At the Meep, on r²SCAN with the gap of HSE06 level, antifluorite K2O shows an extinction ratio of the wire grid at 193 nm of 0.1 dB and a WGP transmittance at 193 nm of 96 %.

According to r2SCAN meta-GGA, HfZr2Zn in Cmcm has a shear modulus of 27 GPa and a modulus of elasticity in tension of 75 GPa.

At the r2SCAN meta-GGA level, hexagonal U2Ir3Ga in P6_3/mmc shows a formation energy per atom of -0.75 eV/atom.

According to r²SCAN+U, CuMo2O7 in P2/c has a maximum zone-center phonon frequency without the nonanalytic correction of 1002 cm⁻¹, an IR intensity ratio I_max/ΣI of 27 %, an I_IR of the most intense line of 2524 km/mol per formula unit, a total IR intensity per unit volume of 61.59 km/mol per Å³ and a frequency ω of the phonon with the highest infrared intensity of 716 cm⁻¹.

According to r²SCAN+rVV10, monoclinic Hf2Bi in C2/m has a formation energy per atom of -0.24 eV/atom.

According to r2SCAN meta-GGA, the (010) surface of Hf3ZrO in P-1 has a work function of 3.65 eV.

At the r2SCAN meta-GGA level, ThOS in P4/nmm shows a calculated density of 8.68 g/cm³, a decomposition energy (negative if stable) of -103 meV atom⁻¹ and a cohesive energy per atom of 7.27 eV/atom. As measured, it has a density of 8.78 g/cm³ (tetragonal).

According to r²SCAN+rVV10, orthorhombic Ba2CuGeSi2 in Fmmm has a magnetic moment of 0.00 μB per atom.

According to r²SCAN+rVV10, sinnerite (Cu6As4S9) has a calculated density of 4.53 g/cm³, a decomposition energy (negative if stable) of 30 meV atom⁻¹ and a cohesive energy per atom of 3.68 eV/atom. Experiment gives Cu6As4S9 (P1) a density of 4.46 g/cm³ (sinnerite, synthetic, calculated from cell, X-ray cell).

According to r2SCAN meta-GGA, Y2SbSe in R-3m has a formation energy per atom of -1.71 eV/atom.

At the an optimally tuned hybrid (PBE-based, with a spin-orbit correction) level, orthorhombic CsLaZnTe3 in Cmcm shows a calculated difference between the minimum direct gap and the fundamental gap with the optimally tuned hybrid functional of 0.05 eV.

At the r²SCAN+U level, monoclinic NiWO4 (remark: without scattering by spins) shows a κ_L along a at 300 K (BTE, r2SCAN+U) of 8.42 W/(m K), a r2SCAN+U phonon thermal conductivity in the b direction at 300 K from the Boltzmann transport equation of 6.89 W/(m K), a r²SCAN+U Boltzmann transport lattice thermal conductivity κ_lat along [001] at 300 K of 12.37 W/(m K), a lattice thermal conductivity along the most conductive direction at 300 K (BTE, r2SCAN+U) of 12.37 W/(m K) and an average lattice thermal conductivity of the isotopically pure crystal at 300 K (BTE, r2SCAN+U) of 9.31 W/(m K).

According to r2SCAN meta-GGA, hexagonal CdTa2N3 in P6_3/mcm has an incompressibility of 280 GPa.

At the HSE06 hybrid DFT level, monoclinic CaGe4O9 in C2 shows a largest eigenvalue of the κ_l tensor at 300 K (HSE06 + BTE) of 7.77 W/(m K) and a HSE06 isotope effect P = κ_pure/κ_nat − 1 on the lattice thermal conductivity at 300 K of 0.97 %.

According to r²SCAN+D4, rhombohedral Bi8Se3 in R-3m has a photon-energy span of the hyperbolic band of 0.00 eV, a C*_ab of 6, a perceptual lightness L* of 81, a redness (a*) of 0.00, a color coordinate b* of -6 and a fraction of incident solar radiation absorbed by a flat surface of 44 %.

According to r2SCAN meta-GGA, a (10-3) slab of monoclinic Ti6BN3 in P2_1/m has an E_surf of 2.33 J m⁻².

At the a switching path (energies and Berry phases in r²SCAN+rVV10) level, trigonal MgZn7O8 in P3m1 shows an intrinsic coercive electric field E_c of 19.7 MV/cm.

At the r2SCAN meta-GGA level, the (10-11) surface of Ti4AlBN2 in P63/mmc shows an E_surf of 2.05 J m⁻².

According to r2SCAN meta-GGA, tetragonal NaTl3 in I4/mmm has a mean atomic volume of 28.1 Å³/atom.

According to r²SCAN+U, a (010) slab of monoclinic CaLaCrTiO6 in Pc has an E_surf of 1.41 J m⁻².

According to r2SCAN meta-GGA, rhombohedral ZnAlPSe in R3m has a r2SCAN electronic dielectric constant of 6.84.

At the PBE0, of the electrons alone, at long wavelengths level, trigonal BaZnO2 in P3_121 shows a n_max − n_min of 0.006 and an index of refraction (n) of 1.893.

At the r2SCAN meta-GGA level, orthorhombic CeRuC2 in Cmcm shows a mean atomic volume of 13.4 Å³/atom.

According to r²SCAN+rVV10, C36 MgNi2 in P6_3/mmc has an ω_p,mid/ω_p,max (principal values) of 1, a fraction of incident solar radiation absorbed by a flat surface of 33 %, a luminous transmittance in daylight (10 nm film) of 27 %, a localized surface plasmon resonance quality factor −ε_1/ε_2 at 633 nm of 0.60, a reflectance R at λ = 633 nm of 66 % and a reflectivity difference ΔR between polarisations at λ = 633 nm of 0 points.

According to r2SCAN meta-GGA, CdSc2S4 thiospinel has a κ_lat along the a axis at 300 K from the phonon Boltzmann equation in r2SCAN of 6.74 W/(m K), a κ_L along b at 300 K (r2SCAN, phonon BTE) of 6.74 W/(m K), a lattice thermal conductivity κ_L in the c direction at 300 K from the phonon BTE with the r2SCAN functional of 6.74 W/(m K), a thermal-conductivity-weighted median phonon mean free path at 300 K from r2SCAN BTE calculations of 112.3 nm, a mean κ_lat at 300 K with no phonon–isotope scattering (r2SCAN phonon BTE) of 6.79 W/(m K) and a four-phonon scattering fraction for heat-carrying modes at 300 K from the Boltzmann transport equation with r2SCAN of 7.6 %.

According to r²SCAN+rVV10, monoclinic BaBiO3 in C2/m has an incompressibility of 124 GPa. Measurements on it find a bulk modulus of 157 GPa (high-pressure X-ray diffraction).

At the r2SCAN meta-GGA level, a (21-31) slab of rhombohedral Sr3Ga2O6 in R-3m (remark: may be polar) shows an E_surf of 0.98 J m⁻².

At the r2SCAN meta-GGA level, orthorhombic ZnBe2S3 in Fdd2 shows a shear modulus of 55 GPa and a modulus of elasticity in tension of 138 GPa.

According to r2SCAN meta-GGA, trigonal YSc2S3 in P-3m1 has a magnetic moment of 0.00 μB per atom.

According to r2SCAN meta-GGA, orthorhombic Mg2HgS3 in Fdd2 has a calculated bandgap energy of 2.20 eV.

At the r2SCAN meta-GGA level, the (111) surface of GeSe2 in Fdd2 (remark: perhaps lowered by a distortion) shows an E_surf of 0.19 J m⁻².

At the Boltzmann equation in r²SCAN+U level, orthorhombic BaGd2NiO5 in Immm (remark: without scattering by spins) shows a κ_lat anisotropy ratio (max/min) at 300 K from BTE calculations using r2SCAN with a Hubbard U correction of 1.63, a lattice thermal conductivity along the least conductive direction at 300 K (BTE, r2SCAN+U) of 2.29 W/(m K), a directionally averaged κ_L at 300 K (BTE, r2SCAN+U) of 2.96 W/(m K) and an average κ_lat (r2SCAN+U, 300 K, grain size 50 nm) of 2.2 W/(m K).